PBEsol on HSE06 geometries gives Si-site Be next to Si-site vanadium in 4H-SiC (4H polytype, charge 0, spin 1/2, on the hexagonal site of Si and the quasi-cubic site of Si, about C1 symmetry, nucleus: Si with 4 C at 1.86 to 1.90 Å, 1.86 Å from the atom with the most spin, the highest in isotropic coupling's size of 3 such) (remark: the isotropic part lacks core polarization) an A_iso(²⁹Si) of 16.9 MHz and an anisotropic part b of the silicon-29 hyperfine interaction (where A∥ = a + 2b) of -1.27 MHz. PBEsol on HSE06 geometries predicts that Au on a lattice site next to Sb on a lattice site (Au_Si–Sb_Si) in Si (charge -1, spin 1/2, about Cs symmetry, nucleus: Si with 4 Si at 2.34 to 2.36 Å, 5.82 Å from the atom with the most spin, mean of 2 alike) (remark: the isotropic part lacks core polarization) has an A_iso(²⁹Si) of -9.78 MHz and an anisotropic part b of the silicon-29 hyperfine interaction (where A∥ = a + 2b) of -2.01 MHz. PBEsol on HSE06 geometries predicts that Hf on Si's site next to a vacancy of N in beta-Si3N4 [P63/m] (charge -2, spin 1/2, on the N site with 3 Si at a mean 1.74 Å, about Cs symmetry, nucleus: Si with 4 N at 1.68 to 1.75 Å, 3.29 Å from the atom with the most spin) (remark: the isotropic part lacks core polarization) has an A_iso(²⁹Si) of -44.7 MHz and an anisotropic part b of the silicon-29 hyperfine interaction (where A∥ = a + 2b) of -1.70 MHz.